We ran DFT (r2SCAN) on Se on Ru's site at the I2 stacking fault on (0001) in Ru [P63/mmc] and found that its QTAIM charge of Se in the site adjacent to the fault plane is -0.38 e, its distance between selenium and its closest atom, for Se on the site nearest the fault plane is 2.687 Å, its QTAIM charge of Se at a site remote from the fault is -0.34 e, its dNN(Se) far from the fault is 2.656 Å and its relaxation volume far from the fault is 2.6 Å3.